Formula  Case  Method  Remark  Result
slab model of the monoclinic Hf0.5Zr0.5O2 (001) surface (P21/c, free-standing, 6 cation layers)  Hf and Zr in alternate planes, with 1 × (O added as a peroxide) on each face per 27 Å² cell  r2SCAN+rVV10  not checked against measurements  interlayer relaxation between cation layers 1 and 2 relative to the bulk (numbered from the surface with the higher vacuum level) 0.9 %; interlayer relaxation between cation layers 2 and 3 relative to the bulk (numbered from the surface with the higher vacuum level) 0.9 %; interlayer relaxation between cation layers 3 and 4 relative to the bulk (numbered from the surface with the higher vacuum level) 1.0 %; interlayer relaxation between cation layers 4 and 5 relative to the bulk (numbered from the surface with the higher vacuum level) 1.3 %; interlayer relaxation between cation layers 5 and 6 relative to the bulk (numbered from the surface with the higher vacuum level) 0.9 %
slab model of the monoclinic HfO2 (011) surface (P21/c, free-standing, 8 cation layers)  with 1 H2O taken up on each face per 37 Å² cell  r2SCAN+rVV10  not checked against measurements  surface relaxation of the metal-layer spacing d_1,2 compared with the bulk crystal (first layer outermost, mean of both surfaces) -8.1 %; surface relaxation of the metal-layer spacing d_2,3 compared with the bulk crystal (first layer outermost, mean of both surfaces) 2.8 %; surface relaxation of the metal-layer spacing d_3,4 compared with the bulk crystal (first layer outermost, mean of both surfaces) -1.4 %; surface relaxation of the metal-layer spacing d_4,5 compared with the bulk crystal (first layer outermost, mean of both surfaces) 0.9 %
unsupported 8-cation-layer ZrO2 (112) slab cleaved from the tetragonal P42/nmc phase  indexed on a 3.6 × 3.6 × 5.2 Å cell, in-plane lattice relaxed, with areas as cut, bare  r2SCAN+rVV10  this method missed its lab check; the film left that phase as it relaxed, and what it became depends on the search  surface relaxation of the metal-layer spacing d_1,2 compared with the bulk crystal (first layer outermost, mean of both surfaces) -11.7 %; surface relaxation of the metal-layer spacing d_2,3 compared with the bulk crystal (first layer outermost, mean of both surfaces) 9.3 %; surface relaxation of the metal-layer spacing d_3,4 compared with the bulk crystal (first layer outermost, mean of both surfaces) 9.1 %; surface relaxation of the metal-layer spacing d_4,5 compared with the bulk crystal (first layer outermost, mean of both surfaces) 4.7 %